Simulation summary

[SCAN+rVV10] CaRhAs (#198): volume = 21.0 Å^3/atom
[LDA] HfNi4Li (F-43m): volume = 11.9 Å^3/atom
[PET-OMat-S (machine-learned potential)] Ni₂AuAgPb₄ (#10): volume = 22.5 Å^3/atom
[PBEsol] In₂Ga₂Al₃P₇ (#160): volume = 21.7 Å^3/atom